gas-phase reaction HfCl3(OiPr) → HfHCl3 + Me2CO by transition-state theory on PBE0-D3(BJ)//ωB97M-V (remark: not checked against measurements; the saddle lies below the separated products) -> base-10 logarithm of the high-pressure limiting rate constant (in s⁻¹) at 400 °C -2.0